Calculated properties

At the LAK on r2SCAN geometries level, an In atom (with a share of the trapped electrons; neighbours O at 2.16, 2.16, 2.19 and 2.33 Å; nearest metal In at 2.93 Å; 1.87 Å from the defect) at an O vacancy (charge 0; the missing O was bonded to 3 In; nearest metals In at 1.5 Å, In at 1.9 Å, In at 2.7 Å, In at 2.8 Å and Zn at 2.9 Å) in amorphous In-Zn-O with In:Zn = 5:1 (remark: such values missed their lab check, which had only other elements; a learned potential made the glass) shows a ¹¹⁵In nuclear quadrupole coupling constant (C_Q) of -195 MHz and a quadrupolar asymmetry parameter η$_Q$ of 0.58.
At the r²SCAN level, N on O's site with added F near the interface of amorphous Al2O3 on amorphous InGaZnO4 (2.5 Å into the amorphous InGaZnO4 from interface 1) (remark: one site in one model; includes a wider rearrangement of the stack; an unsure charge correction; not checked against measurements) shows a F dissociation energy to interstitial F 6.3 Å into a-InGaZnO$_4$, E$_F$ at the VBM of a-InGaZnO$_4$ of 0.44 eV, a binding energy of F relative to interstitial F at 6.3 Å into the amorphous InGaZnO$_4$, positive for bound, E$_F$ at the a-InGaZnO$_4$ midgap of 0.44 eV and a binding energy (positive if bound) relative to interstitial F 6.3 Å into the amorphous InGaZnO$_4$, Fermi level at the CBM of amorphous InGaZnO$_4$ of 0.35 eV.
According to rev-vdW-DF2, decomposition of adsorbed Co(CH$_2$CHCH$_2$)(CO)$_2$ to adsorbed Co(CH$_2$CHCH$_2$)(CO) and adsorbed CO on Co/Si-terminated CoSi$_2$(110) (remark: this method missed its lab check; the saddle is mainly another motion than the bond's breaking) has a forward activation barrier from the adsorbed reactant of 0.55 eV.
At the HSE06 ΔSCF on r2SCAN+rVV10 geometries level, a Cl atom (bonded to Al of the surface) of reacted SiH2Cl2 (split into ClH2Si (on O) and Cl (on Al)) on pristine am-Al$_2$O$_3$ surface (adsorbate coverage of 0.90 per nm²) (remark: its lab check passed, but had no case like this; one small patch, and a learned potential made the glass; other products may be lower) shows a Cl 2p3/2 core-level binding energy (CLBE, from the surface's pre-adsorption vacuum level, aligned to one measured peak) of 204.33 eV.
At the GGA-PBEsol level, P42/nmc tetragonal ZrO$_2$, Nd on 6.25% of cation sites, compensating O vacancies on 1.56% of O sites (in-plane cell vectors of the polar phase's (111) plane scaled by -2% biaxial strain, own orientation of lowest energy, one special quasi-random Zr$_{30}$Nd$_2$O$_{63}$ cell) (remark: not checked against measurements) shows a shortest pseudocubic lattice parameter of 5.079 angstrom, an intermediate-length cell edge in the pseudocubic setting of 5.109 angstrom and a length of the longest pseudocubic cell edge of 5.163 angstrom.
At the r2SCAN+rVV10 on rescaled r2SCAN geometries level, Br trapped at a vacancy of Pt in PtAl2 (Fm-3m) (Br next to 8 Al, including the vacancy's formation, Br taken from Br2 gas, removed Pt referred to the pure element) (remark: not checked against measurements) shows an energy of solution ΔE$_{sol}$ (ZPE not included) of 2.39 eV and a solution energy E$_{sol}$ with r²SCAN ZPE of 2.39 eV.
According to r2SCAN ΔSCF on r2SCAN+rVV10 geometries, an N atom (in C2H6N; bonded to 2 C, and to 2 W of the surface; one of 2 alike) of the adsorbed product of the step Ti(NMe2)3* → Ti(NMe2)2* + NMe2* (earlier: Ti(NMe2)4 dissociates at its bond to NMe2) on clean W(110) surface (adsorbate coverage of 0.88 per nm²) (remark: its lab check passed, but had no case like this; the product may have lower forms) has a BE(N 1s) relative to the Fermi edge with single-line experimental calibration of 398.55 eV.
At the LC-ωPBE-D3(BJ)/SMD//B3LYP-D4 level, the Si–H bond-breaking reaction of Si(SiH$_3$)$_3$–H, a cluster model for Si, with F⁻(aq) (no extra explicit waters, [etchant] = 1 mol/L, by an associative mechanism) (remark: this method missed its lab check; with so few waters the separated reactants lie too high, so the etchant seems too reactive) shows a ΔG$_{RC}$ relative to isolated reactants (T = 25 °C) of 7.9 kJ/mol, a free energy of the adduct intermediate relative to the isolated reactants at 25 °C of -9.2 kJ/mol and a ΔG of the product complex vs. separated reactants (25 °C) of 85.1 kJ/mol.
At the r2SCAN+rVV10 level, the reaction La-O + CH3OH → La-OCH3 + H-O of one molecule with one La-O bond in amorphous La2O3 (at one 2.37 Å bond picked for a low transition state, with the attacked La bonded to 5 O, and the leaving O to 4 La at angles of 103°, 112° and 139° to the bond, in the product) (remark: a learned potential made the glass; other bonds change too; the molecule falls apart with no barrier; the attacked bond doesn't fully break) shows a La···O separation of the attacked centre and the leaving atom of 2.55 angstrom, a La···O separation of the attacked centre and the guest molecule's O of 2.71 angstrom, a r(O_mol···H_transferred) of 1.56 angstrom and a d(O_leaving–H_transferred) of 1.02 angstrom.
According to r2SCAN ΔSCF on HSE06+D3(BJ) geometries, a Hf atom (bonded to 7 O at 2.01 to 2.73 Å; 2.5 Å from the defect's centre; 5.3 Å into the amorphous HfO2 from the interface) at an O vacancy (charge +2; 5.1 Å into the amorphous HfO2 from the interface) in a stack of amorphous HfO2 on monolayer MoS2 (remark: atoms' shifts narrowly missed their lab check; one small model of the interface; includes a wider rearrangement of the stack; the frozen core made Hf's shifts 21% too large in test molecules) has a XPS binding-energy shift of Hf 4f from the same atom's defect-free value of 0.61 eV.
At the rev-vdW-DF2 level, solid Pb2(hmds)2(OiPr)2 (molecular crystal, space group P$\bar{1}$, Z = 1 in the primitive cell) shows a ⟨Pb–N⟩ of 2.266 angstrom, a ⟨Pb–O⟩ of 2.327 angstrom, a closest approach of carbon and hydrogen atoms in different molecules of 2.83 angstrom, an intermolecular d$_{min}$(H···H) of 2.29 angstrom, a closest approach of silicon and hydrogen atoms in different molecules of 3.54 angstrom and a closest approach of lead and carbon atoms in different molecules of 3.92 angstrom.
According to r2SCAN on r2SCAN+rVV10 geometries, the reaction Ti-O + H2 → Ti-H + H-O of one molecule with one Ti-O bond in SrTiO$_3$ glass (one reaction site chosen for a low transition state: 1.98 Å bond, attacked Ti 5-fold coordinated by O, leaving O linked to 3 Ti and 1 Sr, making angles of 96°, 107° and 156° with the bond) (remark: the same calculation in r2SCAN+rVV10 missed its lab check on reaction energies; a learned potential made the glass; other bonds change too; the search is unsure in glasses with a metal; reducing the cations instead may be far more favourable; the attacked bond doesn't fully break) has a ΔE$_r$ with respect to the isolated gas molecule and the empty glass host (exothermic if < 0) of 0.35 eV.
According to GGA-PBEsol, yttrium and tantalum co-doped Hf$_{0.5}$Zr$_{0.5}$O$_2$, antipolar orthorhombic phase (Pbca), at 6.25% and 6.25% of cation sites, respectively (in-plane cell vectors of the polar phase's (001) plane scaled by -2% biaxial strain, own orientation of lowest energy, one special quasi-random Hf$_{14}$Zr$_{14}$Y$_2$Ta$_2$O$_{64}$ cell) (remark: not checked against measurements) has a relative energy (polar Pca2_1 film = 0) of -42.1 meV per formula unit.
At the harmonic transition-state theory on optB88-vdW//rev-vdW-DF2 level, the reaction Ir(CH2CHCHCH2)(Cp)* → Ir(CH2CHCHCH)(Cp)* + H* on Ir(100) (remark: the same calculation in rev-vdW-DF2 missed its lab check on barriers) shows a 200 °C forward rate constant, log10(k/s⁻¹) of 0.8, a 300 °C forward rate constant, log10(k/s⁻¹) of 3.0, a 400 °C forward rate constant, log10(k/s⁻¹) of 4.5, a log10(k$_{rev}$/s⁻¹) at 300 °C, per site at unit coverages of -29.5 and a log10 of the reactive uptake coefficient per gas-surface collision at T = 300 °C of -1.7.
According to r2SCAN+rVV10, the reaction Si-O + H2 → Si-H + H-O of one molecule with one Si-O bond in Si$_{44}$O$_{66}$ model of amorphous SiOₓ with x = 1.5 (single 1.66 Å Si-O bond singled out for a low TS, attacked Si center bearing 3 O and 1 Si, outgoing O attached to 2 Si with its other bond 121° from the one that breaks) (remark: barely checked against measurements; the glass is a bond-switching model; probably about 0.2 eV too low, to judge by coupled cluster on molecules) has an E$_{TS}$ (vs. free gas + empty glass) of 1.97 eV and an activation energy E$_a$ from the lowest-energy pre-reaction state at the bond of 2.04 eV.
According to DD-RSH-CAM, Na on Al's site in InAl3P4 (P-43m) (an ordered alloy) (remark: a charge may not be stable) has a charge-state transition level (+4/+1) referenced to the VBM of 0.19 eV and a charge-state transition level (+4/+1) under the CBM of 2.36 eV.
At the DD-r2SCAN + one-dimensional multiphonon theory with HSE06 coupling level, vanadium (V, which isn't a vacancy) on Y's site in cubic Y2O3 (Ia-3) (on the Y site with 6 O neighbours at a mean 2.28 Å, net spin 2 μB at charge 0 and 3 μB at charge -1) (remark: such values missed their lab check badly, and real capture can be far faster) shows an electron-capture cross section of the 0 charge state at 300 K, direct multiphonon process of 1.7e-16 cm².
At the HSE06-D3(BJ)//r2SCAN+rVV10 with a CCSD(T) cluster correction level, the etch step (*CH2)(*O)2SiF + HF(g) + NH3(g) → (*CH2)(*O)SiF2 + *OH + NH3(g) (HF breaking the Si-O back bond, with NH3 as the proton's relay; CH2 in place of one of the site's O neighbours) on low-cristobalite SiO$_2$(101) carrying 4.9 single silanol (≡Si–OH) sites per nm² (cell area 1.63 nm²) (remark: r2SCAN+rVV10 missed its lab check on barriers; a better way to the gas may need less; a higher saddle may lie on the way; a proton is already shared or passed in the adsorbed state) shows an overall activation barrier including desorption (largest uphill energy difference from any state to a later one) of 1.92 eV.
According to CCSD(T)//ωB97X-D3(BJ), the vapor-phase ligand metathesis of SiH$_2$I$_2$ with SiF$_4$ giving SiHFI$_2$ and SiHF$_3$ (remark: not checked against measurements; its basis overbinds saddles with such heavy atoms, so the barrier is probably too low) has a singlet TS enthalpy relative to isolated reactants (T = 298 K) of 184.9 kJ/mol.
According to ωB97M-V//r2SCAN+rVV10, acetic acid adsorbed on GaAs(100)-(2×2), ending in As dimers with one H each (adsorbed as the whole molecule, 0.78 per square nanometre) (remark: not checked against measurements) has an adsorption energy, negative when adsorption is favourable of -0.61 eV.
At the r²SCAN level, an oxygen vacancy (V_O) in the vicinity of the β-Ga$_2$O$_3$($\bar{2}$01)/amorphous SiO$_2$ interface (3.1 Å into the amorphous SiO2 from interface 2, at a site bonded to 2 Si, Fermi level at the VBM of β-Ga2O3, against O2 molecules) (remark: one site in one model; not checked against measurements) shows a formation energy of the 0 charge state of 5.43 eV.
At the r2SCAN on HSE06 geometries level, Ru on Ti's site in rutile TiO2 (P42/mnm) (charge -1, spin 1/2, about D2h symmetry) shows a spin population summed over all O atoms of 0.20 electrons, a spin population summed over all Ru atoms of 0.80 electrons and a spin population summed over all Ti atoms of 0.00 electrons.
According to PBEsol with a finer k-mesh on r2SCAN+rVV10 geometries, the Ru(0001)/w-Al$_{0.67}$Sc$_{0.33}$N(0001)/Ru(0001) junction in short circuit (8 cation planes thick, ordered alloy with zigzag chains of the rarer cation, hcp Ru strained to fit the film, abrupt single-domain model, polarized from bottom to top, with one N moved from the film's outermost layer into the electrode at the bottom interface, one per 83 Å², neutral cell) (remark: not checked against measurements) has an energy to transfer that N atom into the electrode of 2.76 eV.
At the RPBE//rev-vdW-DF2 level, TiCpCl3 adsorbed on Al-terminated Al3Ti(110) precovered with 8.6 Cl per nm² (supercell area of 1.4 nm²) (remark: the same calculation in rev-vdW-DF2 missed its lab check on clean surfaces; the surface itself rearranges; an adsorbed state may be short-lived; may include a further rebuilding of the surface; the layer is metastable) shows a surface binding energy of the adsorbate, E$_b$ (negative if bound) of 0.68 eV.